Simulation summary

## RuC2 (Pmmn), (100) slab, film thickness 3.8 Å
r²SCAN+rVV10 results
remark: doubtful: it includes the strain energy of another functional's geometry
surface energy per unit area: 3.55 J/m^2

## TaC, (001) film, about 9 Å thick
PBE results
N(E) within ~0.2 eV of E_F: 0.306 states/eV per atom

## Ga5PAs2Sb2 (Imm2), (100) slab, film thickness 8.3 Å
r2SCAN results
ionization energy: 5.07 eV

## wurtzite AlAs (P63mc), Ge(Al) defect, site fraction 1/18
LDA results
remark: doubtful
total spin moment m_s of the cell: 0.011 μ_B
maximum local spin moment: 0.001 μ_B